## elementary step *SiH3N(C(CH3)(NCH(CH3)2))(CH(CH3)2) → *SiH2N(C(CH3)(NCH(CH3)2))(CH(CH3)2) + *H on the Co/Si termination of CoSi2(110)
RPBE//rev-vdW-DF2 results
remark: a lower, chelated state may have been missed; it probably has a faster way to split; the reactant is unbound in this method, so this means little; the top lies below the separated reactants or products
activation energy (Ea) relative to the adsorbed reactant state: -0.23 eV